Calculated properties

Within GGA-PBEsol, Sn4S5Se3 in Cm (biaxially strained by -1.6% in the (001) plane) is found to have a volume of 23.7 Å³/atom.

Within GGA-PBE, CdZnS2 in P3m1 is found to have a volume of 23.3 Å³/atom.

Within GGA-PBE, 4H diamond (C) is found to have a density of 3.494 g/cm³, a mean distance to the nearest neighbour of 1.545 Å, a lattice constant a of 2.519 Å, a lattice constant c of 8.308 Å and a mean distance from the C site to its 4 nearest neighbours of 1.548 Å. In the lab, C (hexagonal (graphite), P63/mmc) shows a density of 2.25 g/cm³.

Within AM05, LuCoMnO4 in R3m is found to have a largest spin moment on one atom of 3.134 μB.

HfZrO4 in P-4m2 (+1.2% biaxial strain in the (001) plane) was studied in HSE06@PBE, where its computed band gap equals 6.03 eV.

Within GGA-PBEsol, V3Ru in Fm-3m (remark: without LO-TO splitting) is found to have a highest zone-center phonon of 303 cm-1.

Within GGA-PBEsol, InAl2Sb2As in Imm2 is found to have a shear modulus (Hill average) of 27.93 GPa, a Young's modulus (Hill average) of 71.53 GPa and a hole mass (harmonic mean over directions) of 0.120 m_e.

Ba2ZrSnO6 in Fm-3m (under 5 GPa pressure) was studied in GGA-PBE, where its volume equals 14.3 Å³/atom.

V2AlO4 in I41/amd (biaxially strained by -1.5% in the (001) plane) was studied in GGA-PBEsol, where its magnetic moment equals 0.00 μB/atom.

Pb3ZrTi2O9 in Pm was studied in GGA-PBE (remark: doubtful), where its electron effective mass equals 0.97 m_e.

Within GGA-PBE, TiTaSi4 in Amm2 is found to have a density of states within about 0.2 eV of the Fermi level of 0.431 states/eV per atom.

Within AM05, TiO2 in P3221 (biaxially strained by +1.5% in the (0001) plane) (remark: doubtful) is found to have a hole mass (harmonic mean over directions) of 1.552 m_e. In the lab, unstrained TiO2 (anatase, I41/amd) shows a hole mass of 0.8 m_e (298 K).